We ran r2SCAN+rVV10 on Ba<sub>8</sub>AgBi<sub>5</sub> (I-4) and found that its electron effective mass m<sub>n</sub>* (density of states) is 6.3 m₀, its N<sub>C</sub> (300 K) is 4e+20 cm^-3, its CB1–CB2 separation is 0.03 eV, its m<sub>h</sub> is 1.3 m₀, its effective hole mass for density of states calculations is 3.1 m₀ and its effective valence band density of states (300 K) is 1.4e+20 cm^-3.
We ran r2SCAN+rVV10 on MnSe2 (Cmce) and found that its ⟨q<sub>Bader</sub>⟩(Mn) is 1.15 e and its ⟨q<sub>Bader</sub>⟩(Se) is -0.58 e.
When ZrCuAuAl (P6<sub>3</sub>mc) is calculated with r2SCAN meta-GGA, the interband contribution to ε<sub>2</sub> at 0.5 eV is 12, the interband contribution to ε<sub>2</sub> at 0.75 eV is 20, the interband contribution to ε<sub>2</sub> at 1 eV is 20, the interband contribution to ε<sub>2</sub> at 1.25 eV is 22, the interband contribution to ε<sub>2</sub> at 1.5 eV is 22 and the interband contribution to ε<sub>2</sub> at 2 eV is 18.
When Mg4NiRh5 (P4/mmm) is calculated with r2SCAN meta-GGA, the saturation magnetic polarisation J<sub>s</sub> is 0.20 T and the spin polarisation at the Fermi level is -27 %.
When Na2Tl2CoF6 (C2/m) is calculated with r2SCAN+U, the unsigned on-site spin magnetic moment (Co, w/ SOC) is 2.65 Bohr magnetons and the net μ<sub>spin</sub> (SOC) is 3.00 μB per formula unit.
We ran r2SCAN meta-GGA on Na<sub>5</sub>NpO<sub>6</sub> (C2/m) and found that its CB1–CB2 separation is 0.85 eV, its m<sub>h</sub> is 4.8 m₀, its effective hole mass for density of states calculations is 8.8 m₀, its effective valence band density of states (300 K) is 6.6e+20 cm^-3 and its energy offset between the first and second valence bands is 0.06 eV.
When Sc<sub>4</sub>BiSb<sub>2</sub>Te (P2/m) is calculated with r2SCAN+rVV10, the CIELAB lightness is 70, the CIELAB a* is -1, the color parameter b* is -1 and the CIELAB chroma C* is 1.
We ran r2SCAN+rVV10 on AgNb<sub>2</sub>Te<sub>4</sub> (Pm) and found that its bulk modulus B<sub>0</sub> is 56 GPa.